Ge5SiP6 in Cm, #8, 2D sheet, 2L | PBE+D3(BJ) | cleavage energy: 0.50 J m-2
MnPS3 in C2/m, #12, 2D sheet, 2L | rev-vdW-DF2 (remark: not the ground state) | cleavage energy: 0.29 J m-2
2H-WSSe in P63mc, sheet, 2 layers | PBE+D3(BJ) | cleavage energy: 0.64 J m-2
ordered W0.5Mo0.5S0.5Se1.5 in Pmn21, #31, 2D sheet, 3L | PET-OMat-S+D3(BJ) (machine-learned potential) | cleavage energy: 0.56 J m-2